DFT results

We ran r2SCAN on Hf2RhIr (Pmmn) and found that its Vzz at the Hf nucleus is 5.56 ×10²¹ V/m², its EFG asymmetry parameter η at the Hf site is 0.21, its Hf NQCC (absolute value) is 453 MHz, its highest pure quadrupole resonance frequency of hafnium is 96.7 MHz, its Vzz at the Rh nucleus is 0.16 ×10²¹ V/m² and its EFG asymmetry parameter η at the Rh site is 0.13.

We ran r2SCAN on Pd4Ag3Au2 (C2/m) and found that its Vzz at the Au nucleus is -3.46 ×10²¹ V/m², its EFG asymmetry parameter η at the Au site is 0.46, its Au NQCC (absolute value) is 45.8 MHz and its highest pure quadrupole resonance frequency of gold is 23.7 MHz.

When RhPd2Pt2 (R-3m) is calculated with r2SCAN + SOC, the magnetocrystalline anisotropy coefficient is 6.79 MJ/m³, the magnetic anisotropy energy (MAE) is 3.2 meV per magnetic atom, the magnetic anisotropy field HK is 42 T, the magnetic hardness parameter κ is 7.15 and the theoretical maximum energy product is 33 kJ/m³.

We ran HSE06 + SOC on LiP (P21/c) and found that its intrinsic Seebeck coefficient at 900 K is 130 μV K⁻¹.

When TiNbMn2 (P4/mmm) is calculated with r2SCAN, the distance to the convex hull is 44 meV per atom.

When orthorhombic perovskite-structured LaScO3(010) covered by Co(0001) is calculated with r2SCAN+rVV10 (remark: this method failed a lab check: a work of adhesion's change between two substrates), the interfacial cleavage energy is 1.23 J/m², the work of adhesion (limited to the metal's work of cohesion) is 1.23 J/m² and the Young contact angle θY is 121 degrees.

When Ca2Au6Zn3 (R-3c) is calculated with r2SCAN, the Vzz at the Au nucleus is 16.7 ×10²¹ V/m² and the EFG asymmetry parameter η at the Au site is 0.69.

When Eu2O2(CN2) (P-3m1) is calculated with r2SCAN (remark: elastically unstable), the elastic stiffness C44 is -17.8 GPa and the elastic stiffness C14 is 3.5 GPa.

When the W_As defect in As2O5 (P212121) (4a site at x = 0.12, y = 0.65, z = 0.9, in equilibrium with the competing phases the host would decompose into) is calculated with r2SCAN with HSE06 band edges (remark: further charges may be stable), the defect formation energy of the +1 charge state for EF at the valence band edge is -1.91 eV and the defect formation energy of the 0 charge state for EF at the valence band edge is 1.00 eV.

When Mn (Cmcm) is calculated with r2SCAN + SOC, the Mn orbital magnetic moment (spin quantization axis along a) is 0.005 Bohr magnetons and the orbital moment of Mn for c-axis magnetisation is 0.007 Bohr magnetons.

We ran r2SCAN+rVV10 on a film of FeRh(100) (Pm-3m) on Ir(100) (Fm-3m) (remark: the work of separation and contact potential missed their lab checks) and found that its work function of the film minus that of the substrate is -2.11 eV.

When Ag2GaSbTe4 (Fmm2) is calculated with r2SCAN+rVV10, the elastic stiffness C55 is 13.4 GPa.

We ran HSE06 on CoFeCr4S8 (F-43m) and found that its calculated energy band gap is 1.6 eV.

We ran r2SCAN on CaB5O7F3 (Cmc21) (at 300 K) and found that its wavenumber below which vibrational modes carry 50% of the heat current is 71 cm^-1.

We ran r2SCAN on HoCo3B2 (P6/mmm) (remark: The state that began with all its spins parallel has moments of quite other sizes, and lies 16 meV per spin above this order in r2SCAN, which is far less than in the model. So its spins don't follow the model, and none of these values can be relied on) and found that its θCW without 4f moments is 39 K.

When a random alloy of Ru0.5Co0.5Si (P213) is calculated with r2SCAN, the ΔEf is -0.5 eV/atom.